Formula	Space group	System	Theory	Median MFP of heat-carrying phonons [nm]	Median group velocity of heat-carrying phonons [km s⁻¹]	Median phonon lifetime (heat-carrying modes) [ps]
tetragonal Bi₂EuIO₄	P4/mmm, no. 123	absolute temperature 300 K	r2SCAN	20	1.9	12